First-principles data

1. CeSc3Ru3 in R3m: DFT-r2SCAN abs. cross section per particle volume (small sphere in water, 400–700 nm) 9.9 μm²/μm³, abs. cross section per particle volume (small sphere in water, 700–1350 nm) 3.8 μm²/μm³